Computed values

[r²SCAN] BiY6O12 (No. 148), biaxially strained by -4.5% in the (11-20) plane, cell otherwise fixed: mean distance to the closest neighbouring atom = 2.125 angstrom, shortest bond length from O to its first coordination sphere = 2.035 angstrom, distance from O to its farthest first-shell neighbor = 2.304 angstrom
[r²SCAN] ZnMgO2 (No. 115): a = 3.230 angstrom, cell length c = 9.077 angstrom, ρ = 4.269 g/cc, mean distance to the closest neighbouring atom = 1.969 angstrom, shortest bond length from O to its first coordination sphere = 1.961 angstrom, distance from O to its farthest first-shell neighbor = 1.981 angstrom
[PBEsol] Zn3CdO4 (No. 115), +0.5% uniaxial strain parallel to [001] (remark: without LO-TO splitting): highest-frequency Γ mode without LO–TO splitting = 523 cm⁻¹
[r²SCAN+SOC] MgSr2Sb2 (No. 36): mean atomic volume = 34.3 Å³ per atom
[r²SCAN] A15 V3Ir (Pm-3n), -3% uniaxial strain along [001] (remark: without LO-TO splitting): highest-frequency Γ mode without LO–TO splitting = 363 cm⁻¹
[PET-MAD-S 1.6 (machine-learned potential)] Be2Li3NaTe3S (No. 8): formation energy = -0.94 eV per atom
[r²SCAN] Ba2MgCdAu4Zn4 (C2/m), on the lattice of Ba2MgInAu4Zn4 (remark: without LO-TO splitting): highest-frequency Γ mode without LO–TO splitting = 218 cm⁻¹
[PBEsol] ZnCuY2As2O2 (No. 115): formation energy = -1.83 eV per atom